Relaxed structures from a DFT study of Ru(CO)5 adsorbed on Al-terminated RuAl(100) precovered with 14.9 Al per nm²

They can include metastable forms and reference structures, such as a clean host or a free molecule. Learned potentials proposed many of the starting structures, and made any amorphous part.

A slab (Al96C5O5Ru55), relaxed in rev-vdW-DF2 with the first 72 atoms held:
161
Lattice="12.6974 0 0 0 12.6974 0 0 0 27.5" pbc="T T F"
Al 0 0 6
Al 4.233 0 6
Al 8.465 0 6
Al 2.116 2.116 6
Al 6.349 2.116 6
Al 10.581 2.116 6
Al 0 4.233 6
Al 4.233 4.233 6
Al 8.465 4.233 6
Al 2.116 6.349 6
Al 6.349 6.349 6
Al 10.581 6.349 6
Al 0 8.465 6
Al 4.233 8.465 6
Al 8.465 8.465 6
Al 2.116 10.581 6
Al 6.349 10.581 6
Al 10.581 10.581 6
Ru 2.116 0 7.496
Ru 6.349 0 7.496
Ru 10.581 0 7.496
Ru 0 2.116 7.496
Ru 4.233 2.116 7.496
Ru 8.465 2.116 7.496
Ru 2.116 4.233 7.496
Ru 6.349 4.233 7.496
Ru 10.581 4.233 7.496
Ru 0 6.349 7.496
Ru 4.233 6.349 7.496
Ru 8.465 6.349 7.496
Ru 2.116 8.465 7.496
Ru 6.349 8.465 7.496
Ru 10.581 8.465 7.496
Ru 0 10.581 7.496
Ru 4.233 10.581 7.496
Ru 8.465 10.581 7.496
Al 0 0 8.993
Al 4.233 0 8.993
Al 8.465 0 8.993
Al 2.116 2.116 8.993
Al 6.349 2.116 8.993
Al 10.581 2.116 8.993
Al 0 4.233 8.993
Al 4.233 4.233 8.993
Al 8.465 4.233 8.993
Al 2.116 6.349 8.993
Al 6.349 6.349 8.993
Al 10.581 6.349 8.993
Al 0 8.465 8.993
Al 4.233 8.465 8.993
Al 8.465 8.465 8.993
Al 2.116 10.581 8.993
Al 6.349 10.581 8.993
Al 10.581 10.581 8.993
Ru 2.116 0 10.489
Ru 6.349 0 10.489
Ru 10.581 0 10.489
Ru 0 2.116 10.489
Ru 4.233 2.116 10.489
Ru 8.465 2.116 10.489
Ru 2.116 4.233 10.489
Ru 6.349 4.233 10.489
Ru 10.581 4.233 10.489
Ru 0 6.349 10.489
Ru 4.233 6.349 10.489
Ru 8.465 6.349 10.489
Ru 2.116 8.465 10.489
Ru 6.349 8.465 10.489
Ru 10.581 8.465 10.489
Ru 0 10.581 10.489
Ru 4.233 10.581 10.489
Ru 8.465 10.581 10.489
Al 4.244 0.014 11.948
Al 6.316 2.103 11.939
Al 10.599 2.102 11.923
Al 0.012 4.213 11.931
Al 8.468 4.272 11.924
Al 10.547 6.35 11.929
Al 0.012 8.483 11.926
Al 2.105 10.576 11.938
Al 2.121 2.121 11.958
Al 4.2 4.242 11.972
Al 2.156 6.337 11.959
Al 6.341 6.412 11.986
Al 4.263 8.429 11.988
Al 8.424 8.478 11.995
Al 6.386 10.569 11.996
Al 10.563 10.598 11.97
Al 8.464 12.656 11.963
Al 12.693 12.691 11.952
Ru 8.459 2.138 13.386
Ru 10.554 4.241 13.447
Ru 6.341 4.291 13.403
Ru 12.688 6.342 13.404
Ru 10.553 8.473 13.441
Ru 4.231 10.579 13.441
Ru 2.102 0.002 13.494
Ru 12.692 2.107 13.509
Ru 2.136 8.458 13.521
Ru 0.01 10.578 13.534
Ru 10.605 12.683 13.533
Ru 6.355 0.024 13.58
Ru 4.225 2.108 13.558
Ru 2.12 4.207 13.554
Ru 8.459 6.347 13.634
Ru 4.241 6.339 13.709
Ru 6.371 8.448 13.666
Ru 8.467 10.593 13.715
Al 10.547 2.148 14.696
Al 6.397 2.27 14.737
Al 12.639 4.25 14.708
Al 2.026 6.346 14.745
Al 10.649 6.358 14.742
Al 12.65 8.418 14.683
Al 8.489 0.13 14.754
Al 2.068 2.078 14.843
Al 8.421 4.161 14.784
Al 2.159 10.579 14.756
Al 4.205 12.64 14.752
Al 0.02 0.002 14.858
Al 4.299 4.156 14.869
Al 8.553 8.455 14.937
Al 4.224 8.556 14.874
Al 10.658 10.531 14.871
Al 6.241 10.596 14.86
Al 6.372 6.266 14.962
Al 10.505 0.077 16.534
Al 6.3 0.33 16.479
Al 10.562 4.219 16.532
Al 1.986 4.294 16.513
Al 4.199 1.93 16.552
Al 12.482 2.264 16.635
Al 0.03 6.238 16.584
Al 4.061 6.231 16.611
Al 8.741 6.202 16.647
Al 1.817 8.435 16.551
Al 6.345 8.483 16.569
Al 0.184 10.472 16.631
Al 8.493 10.746 16.552
Al 8.708 2.089 16.714
Al 2.196 12.577 16.687
Al 4.07 10.734 16.778
Al 11.03 8.24 16.86
C 4.27 8.679 17.009
C 6.132 10.579 16.983
O 3.238 7.684 17.441
O 7.094 11.66 17.4
Al 6.45 3.039 17.454
Al 6.364 5.67 17.826
Al 8.694 8.549 18.07
Al 12.636 0.02 18.191
Al 1.982 2.133 18.186
Al 4.055 4.047 18.249
Al 10.66 10.597 18.195
C 6.814 8.05 18.729
Ru 5.356 9.498 18.719
O 6.551 6.859 19.218
C 4.284 8.602 20.021
C 6.199 10.624 20.02
O 3.582 8.056 20.758
O 6.725 11.343 20.755

A slab (Al96C5O5Ru55), relaxed in rev-vdW-DF2 with the first 72 atoms held:
161
Lattice="12.6974 0 0 0 12.6974 0 0 0 27.5" pbc="T T F"
Al 0 0 6
Al 4.233 0 6
Al 8.465 0 6
Al 2.116 2.116 6
Al 6.349 2.116 6
Al 10.581 2.116 6
Al 0 4.233 6
Al 4.233 4.233 6
Al 8.465 4.233 6
Al 2.116 6.349 6
Al 6.349 6.349 6
Al 10.581 6.349 6
Al 0 8.465 6
Al 4.233 8.465 6
Al 8.465 8.465 6
Al 2.116 10.581 6
Al 6.349 10.581 6
Al 10.581 10.581 6
Ru 2.116 0 7.496
Ru 6.349 0 7.496
Ru 10.581 0 7.496
Ru 0 2.116 7.496
Ru 4.233 2.116 7.496
Ru 8.465 2.116 7.496
Ru 2.116 4.233 7.496
Ru 6.349 4.233 7.496
Ru 10.581 4.233 7.496
Ru 0 6.349 7.496
Ru 4.233 6.349 7.496
Ru 8.465 6.349 7.496
Ru 2.116 8.465 7.496
Ru 6.349 8.465 7.496
Ru 10.581 8.465 7.496
Ru 0 10.581 7.496
Ru 4.233 10.581 7.496
Ru 8.465 10.581 7.496
Al 0 0 8.993
Al 4.233 0 8.993
Al 8.465 0 8.993
Al 2.116 2.116 8.993
Al 6.349 2.116 8.993
Al 10.581 2.116 8.993
Al 0 4.233 8.993
Al 4.233 4.233 8.993
Al 8.465 4.233 8.993
Al 2.116 6.349 8.993
Al 6.349 6.349 8.993
Al 10.581 6.349 8.993
Al 0 8.465 8.993
Al 4.233 8.465 8.993
Al 8.465 8.465 8.993
Al 2.116 10.581 8.993
Al 6.349 10.581 8.993
Al 10.581 10.581 8.993
Ru 2.116 0 10.489
Ru 6.349 0 10.489
Ru 10.581 0 10.489
Ru 0 2.116 10.489
Ru 4.233 2.116 10.489
Ru 8.465 2.116 10.489
Ru 2.116 4.233 10.489
Ru 6.349 4.233 10.489
Ru 10.581 4.233 10.489
Ru 0 6.349 10.489
Ru 4.233 6.349 10.489
Ru 8.465 6.349 10.489
Ru 2.116 8.465 10.489
Ru 6.349 8.465 10.489
Ru 10.581 8.465 10.489
Ru 0 10.581 10.489
Ru 4.233 10.581 10.489
Ru 8.465 10.581 10.489
Al 4.23 0.01 11.918
Al 6.339 2.119 11.918
Al 8.477 4.252 11.938
Al 10.553 6.347 11.941
Al 0.002 8.493 11.941
Al 2.096 10.569 11.938
Al 6.366 10.57 11.94
Al 8.476 12.68 11.94
Al 12.678 0.014 11.98
Al 2.081 2.149 11.977
Al 10.615 2.116 11.967
Al 0.02 4.183 11.983
Al 4.2 4.267 11.977
Al 2.166 6.329 11.983
Al 6.335 6.368 11.98
Al 4.233 8.431 11.967
Al 8.459 8.462 11.965
Al 10.584 10.587 11.965
Ru 8.44 2.118 13.428
Ru 12.692 6.354 13.372
Ru 4.231 10.606 13.428
Ru 2.106 0.029 13.451
Ru 6.333 0.016 13.465
Ru 4.225 2.124 13.46
Ru 6.32 4.242 13.451
Ru 10.587 4.243 13.546
Ru 2.106 8.459 13.546
Ru 6.367 8.458 13.54
Ru 10.566 8.48 13.513
Ru 8.47 10.576 13.544
Ru 10.588 12.679 13.54
Ru 8.483 6.352 13.562
Ru 12.694 10.563 13.562
Ru 0.005 2.117 13.723
Ru 2.142 4.207 13.656
Ru 4.232 6.343 13.723
Al 8.428 0.031 14.736
Al 10.481 2.111 14.747
Al 8.399 4.189 14.718
Al 4.238 8.565 14.747
Al 2.16 10.647 14.718
Al 6.318 10.618 14.737
Al 4.228 0.013 14.75
Al 6.336 2.12 14.75
Al 12.667 4.377 14.842
Al 1.971 6.379 14.842
Al 10.671 6.371 14.784
Al 12.675 8.375 14.784
Al 2.203 2.021 14.926
Al 4.327 4.146 14.926
Al 6.429 6.314 14.883
Al 8.473 8.471 14.884
Al 10.575 10.573 14.884
Al 0.035 12.617 14.882
Al 2.081 4.268 16.37
Al 12.603 2.066 16.518
Al 10.314 4.233 16.549
Al 4.282 6.443 16.518
Al 2.116 8.732 16.548
Al 10.448 0.126 16.625
Al 8.461 2.078 16.578
Al 6.223 8.598 16.625
Al 4.27 10.585 16.578
Al 8.31 10.736 16.64
Al 6.368 12.678 16.615
Al 8.647 6.247 16.673
Al 10.672 8.374 16.69
Al 0.102 10.399 16.673
Al 6.584 3.998 16.841
Al 2.35 12.463 16.84
Al 4.475 1.874 16.894
C 0.044 4.463 17.002
C 1.885 6.304 17.002
Al 12.56 6.485 17.189
O 11.721 3.451 17.426
O 2.897 7.326 17.426
Al 2.113 2.142 18.131
Al 4.206 4.236 18.131
Al 6.379 6.332 18.21
Al 8.425 8.514 18.221
Al 10.532 10.621 18.221
Al 0.016 12.666 18.211
Ru 1.494 4.855 18.744
C 12.637 6.412 19.228
C 0.674 3.737 20.055
C 2.613 5.672 20.055
O 12.288 6.766 20.292
O 0.089 3.149 20.86
O 3.202 6.255 20.862

A slab (Al96C5O5Ru55), relaxed in rev-vdW-DF2 with the first 72 atoms held:
161
Lattice="12.6974 0 0 0 12.6974 0 0 0 27.5" pbc="T T F"
Al 0 0 6
Al 4.233 0 6
Al 8.465 0 6
Al 2.116 2.116 6
Al 6.349 2.116 6
Al 10.581 2.116 6
Al 0 4.233 6
Al 4.233 4.233 6
Al 8.465 4.233 6
Al 2.116 6.349 6
Al 6.349 6.349 6
Al 10.581 6.349 6
Al 0 8.465 6
Al 4.233 8.465 6
Al 8.465 8.465 6
Al 2.116 10.581 6
Al 6.349 10.581 6
Al 10.581 10.581 6
Ru 2.116 0 7.496
Ru 6.349 0 7.496
Ru 10.581 0 7.496
Ru 0 2.116 7.496
Ru 4.233 2.116 7.496
Ru 8.465 2.116 7.496
Ru 2.116 4.233 7.496
Ru 6.349 4.233 7.496
Ru 10.581 4.233 7.496
Ru 0 6.349 7.496
Ru 4.233 6.349 7.496
Ru 8.465 6.349 7.496
Ru 2.116 8.465 7.496
Ru 6.349 8.465 7.496
Ru 10.581 8.465 7.496
Ru 0 10.581 7.496
Ru 4.233 10.581 7.496
Ru 8.465 10.581 7.496
Al 0 0 8.993
Al 4.233 0 8.993
Al 8.465 0 8.993
Al 2.116 2.116 8.993
Al 6.349 2.116 8.993
Al 10.581 2.116 8.993
Al 0 4.233 8.993
Al 4.233 4.233 8.993
Al 8.465 4.233 8.993
Al 2.116 6.349 8.993
Al 6.349 6.349 8.993
Al 10.581 6.349 8.993
Al 0 8.465 8.993
Al 4.233 8.465 8.993
Al 8.465 8.465 8.993
Al 2.116 10.581 8.993
Al 6.349 10.581 8.993
Al 10.581 10.581 8.993
Ru 2.116 0 10.489
Ru 6.349 0 10.489
Ru 10.581 0 10.489
Ru 0 2.116 10.489
Ru 4.233 2.116 10.489
Ru 8.465 2.116 10.489
Ru 2.116 4.233 10.489
Ru 6.349 4.233 10.489
Ru 10.581 4.233 10.489
Ru 0 6.349 10.489
Ru 4.233 6.349 10.489
Ru 8.465 6.349 10.489
Ru 2.116 8.465 10.489
Ru 6.349 8.465 10.489
Ru 10.581 8.465 10.489
Ru 0 10.581 10.489
Ru 4.233 10.581 10.489
Ru 8.465 10.581 10.489
Al 10.59 2.086 11.924
Al 0.039 4.243 11.938
Al 8.45 4.249 11.929
Al 10.574 6.366 11.941
Al 4.252 8.442 11.939
Al 2.068 10.601 11.943
Al 4.234 0.046 11.964
Al 2.171 2.146 11.979
Al 6.311 2.12 11.964
Al 4.223 4.214 12.005
Al 2.134 6.32 11.951
Al 6.349 6.35 11.969
Al 8.464 8.468 11.98
Al 12.67 8.491 11.956
Al 6.366 10.574 11.951
Al 10.577 10.579 11.992
Al 8.472 12.668 11.951
Al 12.68 12.661 11.957
Ru 0.036 2.1 13.408
Ru 8.487 2.119 13.416
Ru 10.607 4.21 13.422
Ru 2.108 8.503 13.432
Ru 4.193 10.595 13.399
Ru 2.096 0.028 13.454
Ru 6.311 0 13.527
Ru 6.347 4.237 13.529
Ru 0.006 6.346 13.47
Ru 8.469 6.34 13.538
Ru 10.629 0.004 13.589
Ru 2.115 4.196 13.646
Ru 4.242 6.352 13.554
Ru 6.349 8.451 13.566
Ru 10.571 8.457 13.566
Ru 8.446 10.569 13.583
Ru 12.682 10.611 13.647
Ru 4.211 2.094 13.739
Al 8.471 0.055 14.695
Al 10.633 2.156 14.746
Al 8.529 4.184 14.726
Al 2.094 6.42 14.705
Al 4.175 8.548 14.74
Al 6.238 10.591 14.745
Al 6.445 2.115 14.753
Al 12.639 4.181 14.771
Al 10.617 6.269 14.751
Al 0.043 8.426 14.752
Al 2.157 10.627 14.832
Al 0.082 0.085 14.931
Al 4.276 4.279 14.921
Al 6.376 6.332 14.889
Al 8.458 8.419 14.91
Al 10.526 10.558 14.882
Al 4.141 12.578 14.875
Al 2.027 2.039 15.002
Al 10.435 0.097 16.541
Al 1.978 4.49 16.528
Al 4.116 6.553 16.526
Al 12.657 10.451 16.545
Al 8.253 10.66 16.539
Al 6.597 12.661 16.523
Al 4.363 2.008 16.593
Al 8.534 2.124 16.575
Al 6.583 4.053 16.624
Al 0.001 6.34 16.578
Al 10.745 8.221 16.617
Al 6.167 8.61 16.58
Al 8.683 6.063 16.681
Al 2.076 8.366 16.655
Al 10.687 4.084 16.761
Al 4.22 10.444 16.881
C 1.922 10.669 16.882
C 4.169 12.444 16.958
Al 12.68 1.942 17.148
O 5.255 0.637 17.548
Al 2.246 12.573 17.53
O 2.746 9.691 17.765
Al 4.344 4.372 18.055
Al 6.37 6.35 18.098
Al 8.418 8.362 18.069
Al 10.371 10.391 18.115
Al 2.388 2.632 18.235
Al 12.027 12.281 18.487
Ru 1.077 0.987 19.612
C 1.4 11.93 20.309
C 12.268 1.874 20.446
C 2.435 1.768 20.728
O 1.631 10.899 20.785
O 11.365 2.384 20.958
O 3.201 2.15 21.506

A slab (Al96Ru54), relaxed in rev-vdW-DF2 with the first 72 atoms held:
150
Lattice="12.6974 0 0 0 12.6974 0 0 0 27.5" pbc="T T F"
Al 0 0 6
Al 4.233 0 6
Al 8.465 0 6
Al 2.116 2.116 6
Al 6.349 2.116 6
Al 10.581 2.116 6
Al 0 4.233 6
Al 4.233 4.233 6
Al 8.465 4.233 6
Al 2.116 6.349 6
Al 6.349 6.349 6
Al 10.581 6.349 6
Al 0 8.465 6
Al 4.233 8.465 6
Al 8.465 8.465 6
Al 2.116 10.581 6
Al 6.349 10.581 6
Al 10.581 10.581 6
Ru 2.116 0 7.496
Ru 6.349 0 7.496
Ru 10.581 0 7.496
Ru 0 2.116 7.496
Ru 4.233 2.116 7.496
Ru 8.465 2.116 7.496
Ru 2.116 4.233 7.496
Ru 6.349 4.233 7.496
Ru 10.581 4.233 7.496
Ru 0 6.349 7.496
Ru 4.233 6.349 7.496
Ru 8.465 6.349 7.496
Ru 2.116 8.465 7.496
Ru 6.349 8.465 7.496
Ru 10.581 8.465 7.496
Ru 0 10.581 7.496
Ru 4.233 10.581 7.496
Ru 8.465 10.581 7.496
Al 0 0 8.993
Al 4.233 0 8.993
Al 8.465 0 8.993
Al 2.116 2.116 8.993
Al 6.349 2.116 8.993
Al 10.581 2.116 8.993
Al 0 4.233 8.993
Al 4.233 4.233 8.993
Al 8.465 4.233 8.993
Al 2.116 6.349 8.993
Al 6.349 6.349 8.993
Al 10.581 6.349 8.993
Al 0 8.465 8.993
Al 4.233 8.465 8.993
Al 8.465 8.465 8.993
Al 2.116 10.581 8.993
Al 6.349 10.581 8.993
Al 10.581 10.581 8.993
Ru 2.116 0 10.489
Ru 6.349 0 10.489
Ru 10.581 0 10.489
Ru 0 2.116 10.489
Ru 4.233 2.116 10.489
Ru 8.465 2.116 10.489
Ru 2.116 4.233 10.489
Ru 6.349 4.233 10.489
Ru 10.581 4.233 10.489
Ru 0 6.349 10.489
Ru 4.233 6.349 10.489
Ru 8.465 6.349 10.489
Ru 2.116 8.465 10.489
Ru 6.349 8.465 10.489
Ru 10.581 8.465 10.489
Ru 0 10.581 10.489
Ru 4.233 10.581 10.489
Ru 8.465 10.581 10.489
Al 4.214 0.019 11.945
Al 6.33 2.135 11.945
Al 10.6 2.098 11.945
Al 0.019 4.214 11.945
Al 8.446 4.251 11.945
Al 2.135 6.33 11.945
Al 10.563 6.367 11.945
Al 4.251 8.446 11.945
Al 12.679 8.484 11.945
Al 2.097 10.6 11.945
Al 6.368 10.563 11.945
Al 8.484 12.678 11.945
Al 0 0 11.981
Al 2.116 2.116 11.981
Al 4.233 4.232 11.981
Al 6.349 6.349 11.981
Al 8.465 8.465 11.981
Al 10.581 10.581 11.981
Ru 6.349 0 13.44
Ru 8.465 2.116 13.439
Ru 10.581 4.233 13.441
Ru 0 6.349 13.44
Ru 2.116 8.465 13.441
Ru 4.232 10.581 13.439
Ru 2.109 0.007 13.561
Ru 0.007 2.109 13.561
Ru 4.226 2.123 13.562
Ru 2.124 4.225 13.561
Ru 6.342 4.24 13.561
Ru 4.24 6.341 13.562
Ru 8.458 6.356 13.561
Ru 6.356 8.458 13.561
Ru 10.574 8.472 13.561
Ru 8.472 10.574 13.562
Ru 12.69 10.588 13.562
Ru 10.588 12.69 13.561
Al 8.424 0.042 14.763
Al 6.391 2.075 14.763
Al 10.54 2.158 14.763
Al 8.506 4.191 14.763
Al 12.657 4.274 14.763
Al 10.623 6.308 14.763
Al 2.075 6.389 14.763
Al 0.04 8.423 14.763
Al 4.191 8.506 14.763
Al 2.158 10.54 14.763
Al 6.307 10.622 14.763
Al 4.273 12.655 14.763
Al 0 0 14.911
Al 2.116 2.116 14.911
Al 4.232 4.232 14.911
Al 6.349 6.349 14.911
Al 8.465 8.465 14.911
Al 10.581 10.581 14.911
Al 6.349 0 16.679
Al 10.425 0.157 16.654
Al 4.389 1.96 16.653
Al 8.466 2.117 16.68
Al 12.541 2.273 16.653
Al 6.506 4.076 16.654
Al 10.581 4.233 16.678
Al 1.959 4.389 16.654
Al 8.621 6.192 16.653
Al 0 6.349 16.68
Al 4.076 6.505 16.654
Al 10.738 8.308 16.655
Al 2.116 8.464 16.679
Al 6.192 8.621 16.654
Al 0.157 10.425 16.653
Al 4.232 10.58 16.681
Al 8.308 10.738 16.654
Al 2.273 12.54 16.654
Al 0 0 18.16
Al 2.116 2.116 18.159
Al 4.232 4.232 18.16
Al 6.349 6.349 18.16
Al 8.464 8.464 18.16
Al 10.582 10.582 18.16
